amorphous In-Ga-O with In:Ga = 1:5, Ga atom (bonded to 5 O; 2.97 Å from the defect) at interstitial H (charge +1; as a hydroxyl; nearest metals Ga at 2.3 Å, Ga at 2.5 Å, Ga at 2.6 Å, Ga at 3.0 Å and Ga at 3.2 Å)
functional: r2SCAN
remark: not checked against measurements; a learned potential made the glass; without the cell's charged background, about 0.2 eV higher per unit of positive charge; with the core hole its sign may differ
initial-state Ga 1s binding-energy shift (relative to its element's mean in the defect-free film): -0.26 eV
initial-state Ga 1s binding-energy shift (relative to the same atom without the defect): 0.23 eV

amorphous In-Ga-Zn oxide (In:Ga:Zn = 2:1:1), O atom (bonded to 2 In and 1 Ga; 2.84 Å from the defect) at an O vacancy (charge 0; the missing O was bonded to 3 In and 1 Zn; nearest metals Zn at 1.5 Å, In at 2.1 Å, In at 2.1 Å, In at 2.6 Å and In at 3.5 Å)
functional: r2SCAN
remark: such values missed their lab check; a learned potential made the glass; it may ionize in a larger cell
quadrupole coupling C_Q of ¹⁷O: 4.75 MHz
field-gradient asymmetry η: 0.27

amorphous InGaZnO_x (In/Ga/Zn molar ratio 2/1/3), O atom (bonded to 1 In, 1 Ga and 1 Zn; to 2 In, 1 Ga and 1 Zn without the defect; 2.18 Å from the defect) at interstitial H (charge +1; as a hydroxyl; nearest metals In at 2.5 Å, In at 2.7 Å, In at 2.8 Å, Zn at 2.9 Å and Zn at 3.1 Å)
functional: r2SCAN
remark: such values missed their lab check; a learned potential made the glass
quadrupole coupling C_Q of ¹⁷O: 4.29 MHz
field-gradient asymmetry η: 0.72

supported Zn_3 cluster on hydroxylated α-Al2O3(0001) at a bridging-OH density of 15.3 nm⁻², lowest flat-lying form
functional: r2SCAN+rVV10
remark: the flat form isn't level
shortest Zn-Zn distance within the cluster: 2.61 Å
shortest distance to a surface O atom: 2.21 Å
net Bader charge on the cluster: 0.05 e
net Hirshfeld spin moment on the cluster: 0.0 μB
adhesion energy against the free cluster frozen in this shape (positive if bound): 0.83 eV